First-principles data

formula  space group  system  functional  remark  result  experimental value
MnCoAs  P-62m  -  DFT-r2SCAN  -  energy of formation -0.28 eV/atom  -
K₄Ni₃F₁₁  #65  -  r²SCAN+U  -  energy of formation -2.60 eV/atom  -
orthorhombic calcium metatantalate  -  -  DFT-r2SCAN  -  density 7.41 g/cm³; energy above competing phases -29 meV/atom; cohesive energy 7.18 eV/atom  -
Cs₂Mo₆O₁₉  #225  -  DFT-r2SCAN  -  net moment 0.00 μB/atom  -
SmCu2O4  I41/a  no spin  DFT-PBE  -  density 6.95 g/cm³; states at Fermi level 0.80 per eV per atom  -
Li₂SrOs₂O₇  #139  -  r²SCAN linear response, mean field  -  mean-field Néel temperature by linear response 985 K  -
BeIn₂S₄  #121  -  DFT-HSE06  -  calculated least direct gap 2.77 eV; density 3.81 g/cm³; energy above competing phases 0 meV/atom  -
La2TiVO6  R-3  -  DFT-HSE06  -  net moment 0.00 μB/atom  -
Gd2MnFeO6  P21/c  -  r²SCAN+U+rVV10  the magnetic order is undecided  net moment 0.00 μB/atom  -
La₅V₄N₁₀  #139  -  DFT-PBE  -  shear modulus 94 GPa; Young's modulus 233 GPa  -
Pd₃As₅Br₂₁  #2  -  DFT-HSE06  -  calculated least direct gap 2.03 eV  -
GdRuPO  P4/nmm  -  DFT-r2SCAN  -  density 7.95 g/cm³; energy above competing phases -78 meV/atom; cohesive energy 6.33 eV/atom; states at Fermi level 0.30 per eV per atom  -
Ca2CuO2Cl2  I4/mmm  -  DFT-r2SCAN  -  spin polarisation of a current along its best direction 0.0 %; largest altermagnetic splitting 0.00 eV; mean altermagnetic splitting 0.000 eV  -
LiNiFe₂F₈  #2  -  r²SCAN+U  -  volume 11.3 Å³/atom  -
Cr₅F₁₄  #83  -  DFT-PBE  -  energy of formation -2.56 eV/atom  -
NaCaSb  #216  -  DD-r²SCANH with spin-orbit coupling  -  calculated band gap 2.52 eV  -
LiScU₂O₈  #12  -  DFT-r2SCAN  -  energy of formation -3.27 eV/atom  -
TlCu₂O₂  #74  -  DFT-r2SCAN  -  net moment 0.00 μB/atom  -
cristobalite-type boron phosphate  -  -  DD-RSH-CAM  -  calculated band gap 12.42 eV  -
ScSi₂O₄(OH)₃  #1  -  r²SCAN+rVV10  -  energy of formation -2.45 eV/atom  -
VFeSb  Cmcm  -  DFT-r2SCAN  -  volume 15.4 Å³/atom  -
Li₃GaBr₄  #221  -  r²SCAN+rVV10  -  net moment 0.00 μB/atom  -
Al₃PSe₃  #20  -  DFT-r2SCAN  -  volume 23.6 Å³/atom  -
CaMg₃Mn₂N₄  #156  -  DFT-HSE06  -  calculated least direct gap 1.90 eV  -
RbNbS₂  #194  -  DFT-HSE06  -  calculated least direct gap 1.52 eV  -
LaCuGe  P63/mmc  -  DFT-r2SCAN  -  density 6.91 g/cm³; cohesive energy 4.65 eV/atom; states at Fermi level 0.19 per eV per atom  -
BaHgTe₂  #26  -  r²SCAN+rVV10  -  energy of formation -1.14 eV/atom  -
Be₃P₄O₁₃  #1  -  DFT-r2SCAN  -  volume 12.4 Å³/atom  -
Cs₄FeN₂I₂  #71  -  r²SCAN+rVV10  -  calculated least direct gap 1.02 eV  -
Li₃Co₂(PO₄)(P₂O₇)  #1  -  r²SCAN+U  -  volume 12.0 Å³/atom  -
Mn₂FeSbO₆  #146  -  DFT-r2SCAN  -  density 5.68 g/cm³; energy above competing phases 26 meV/atom; cohesive energy 4.86 eV/atom  Mn2FeSbO6 (ilmenite type, R-3): density 5.63 g/cm³
SrMg₂As₂  #164  -  DFT-PBE  -  energy of formation -0.97 eV/atom  -